First-principles data

Ce2Ga10Pd (No. 139)
functional: r²SCAN
shortest Ga–Ga distance: 2.42 Å
distance between the nearest palladium and gallium atoms: 2.57 Å
distance between the nearest cerium and gallium atoms: 3.27 Å

F8Hg2KRh (No. 10)
functional: r²SCAN
distance between the nearest rhodium and fluorine atoms: 1.98 Å
distance between the nearest mercury and fluorine atoms: 2.28 Å
distance between the nearest potassium and fluorine atoms: 2.59 Å

Ba2Ca2Bi3 (C2/m)
functional: r²SCAN+rVV10
shortest Bi–Bi distance: 3.04 Å
distance between the nearest calcium and bismuth atoms: 3.10 Å
distance between the nearest barium and bismuth atoms: 3.52 Å

Ga2Mg8Sn (No. 12)
functional: r²SCAN
distance between the nearest magnesium and gallium atoms: 2.73 Å
distance between the nearest magnesium and tin atoms: 2.98 Å

Cu3Ni2Zn2 (No. 2)
functional: r²SCAN
distance between the nearest copper and zinc atoms: 2.49 Å
distance between the nearest nickel and copper atoms: 2.50 Å

Pd3Sc7 (No. 186)
functional: r²SCAN
distance between the nearest scandium and palladium atoms: 2.68 Å

MoS2Te4W2 (No. 156)
functional: r²SCAN+rVV10
distance between the nearest tungsten and sulfur atoms: 2.46 Å
distance between the nearest molybdenum and tellurium atoms: 2.70 Å
distance between the nearest tungsten and tellurium atoms: 2.70 Å

HgPd (No. 198)
functional: r²SCAN
distance between the nearest palladium and mercury atoms: 2.79 Å